We ran PBEsol+DMFT on Sc2MnPt9 (P4/mmm) and found that its largest lasting moment of a d shell in the paramagnet is 4.000 μB and its largest instantaneous moment of a d shell is 4.095 μB.

When Ba₂SrIn(100) (#82) (14.1 Å film) is calculated with rev-vdW-DF2 (remark: doubtful: it includes the strain energy of another functional's geometry), the surface energy is 0.42 J/m2.